Calculated properties

Crystal; Space group; Theory; 3d orbital population per Sc atom (occupied states); Centroid of the occupied Sc 3d PDOS (EF = 0) [eV]; 5d orbital population per Au atom (occupied states); Centroid of the occupied Au 5d PDOS (EF = 0) [eV]
Au3Mg2Sc; P-3m1, No. 164; DFT-r2SCAN; 2.0; -2.52; 9.7; -5.09